Calculated properties

r2SCAN predicts that Sr3Ga2O6 (Cmc21) has a ΔE_f of -2.63 eV per atom.
Boltzmann equation in r2SCAN gives Ca2Sn3O8 (C2/m) an off-diagonal fraction κ_OD/κ_L at 300 K (BTE, r2SCAN) of 2.56 %, a κ_L,max/κ_L,min at 300 K (r2SCAN, BTE) of 1.75, a lowest directional κ_L at 300 K (r2SCAN) of 7.33 W/mK, a mean relative phonon linewidth at 300 K (BTE, r2SCAN) of 1.28 % and a κ_l,avg (300 K, phonon BTE, r2SCAN) of 10.52 W/mK.
HSE06 predicts that indium dichloride (InCl2) (Pnna) has a calculated bandgap of 4.13 eV.
r2SCAN, for the best-conducting or the mean polarisation predicts that B2 MnRh (remark: above a zero of ε1 at 1.47 eV that is too damped to count) has a lowest plasmon energy ħω_p (highest-conductivity or averaged polarization) of 9.01 eV.
the Bethe-Salpeter equation (on r2SCAN's bands) predicts that BeSO4 (I-4) has a Bethe-Salpeter binding energy E_b of the first singlet exciton of 1.958 eV, an exciton singlet–triplet splitting of 704.8 meV, a f_osc (first bright exciton, optimal polarization) of 1.9 per nm³, a total oscillator strength of the lowest bright exciton of 1.24 per nm³, an energy of the first non-dark singlet exciton relative to the lowest singlet of 0.000 meV and an energy of the first bright exciton relative to the lowest singlet exciton of 404 meV.
r2SCAN+U gives Pb5Ti5O14 (P1) a 4-phonon to total scattering rate ratio τ_4ph⁻¹/τ_tot⁻¹ for heat-carrying modes (phonon BTE, r2SCAN+U, 300 K) of 13.5 %.
HSE06 with spin-orbit coupling where it matters, averaged at 300 K, over all directions gives chalcopyrite silver gallium ditelluride a ⟨m_h*⟩ (HSE06) of 0.36 m₀.
r2SCAN gives the Sc12Co6Al(110) surface (Im-3) a γ_surf of 1.54 J m-2.